First-principles data

DFT (PBEsol) run on BaZnBiSb in C2/m, neutral interstitial C atom, 32-atom cell, from the pure elements finished: energy of formation = 4.30 eV
r2SCAN meta-GGA run on LaHfNO2 in I212121, neutral La vacancy, 30-atom cell finished: mean outward NN displacement Δr around the defect = 0.428 Å, maximum atomic displacement in the host lattice = 0.487 Å